Calculated properties

cubic RuW3 in Pm-3n; r2SCAN; Fermi-level density of states: 1.03 per eV per atom
Zr6CrRu5 in Immm; r2SCAN; Fermi-level density of states: 0.46 per eV per atom
monoclinic MnNiRbS3 in P2_1/m; r2SCAN; Fermi-level density of states: 0.21 per eV per atom
hexagonal Ti2ScB6 in P6/mmm; r2SCAN; Fermi-level density of states: 0.20 per eV per atom
orthorhombic Zn2Cu2BaAs3 in Cmcm; r2SCAN; Fermi-level density of states: 0.31 per eV per atom
tetragonal AuNi3Ca2Ge4 in P-4m2; r2SCAN; Fermi-level density of states: 0.47 per eV per atom
monoclinic U2PaLiS4 in P2/m; r2SCAN; Fermi-level density of states: 0.64 per eV per atom
rhombohedral Pt2PdMg4 in R-3m; r2SCAN; Fermi-level density of states: 0.30 per eV per atom
monoclinic Pd3Sb2Se2 in C2/m; r2SCAN; Fermi-level density of states: 0.28 per eV per atom
monoclinic TaCr3Cu2S8 in Pm; r2SCAN; Fermi-level density of states: 0.17 per eV per atom
monoclinic CuPd3Ca6 in P2_1/m; r2SCAN; Fermi-level density of states: 0.48 per eV per atom
orthorhombic Mo4WNb in Cmmm; r2SCAN; Fermi-level density of states: 0.46 per eV per atom